| compound | space group | functional | result |
|---|---|---|---|
| CrGaCoO4 | Imma | r2SCAN meta-GGA | magnetization M 0.00 μ_B/atom |
| CuLiO2 | C2/m | HSE06 hybrid DFT | formation enthalpy -1.06 eV/atom |
| TiSrF6 | R3 | PBE0 | calculated VBM–CBM gap 8.12 eV |
| CrMnS2 | C2/m | r2SCAN meta-GGA | maximum on-site magnetic moment 4.26 Bohr magnetons; saturation magnetic polarisation J_s 0.00 T |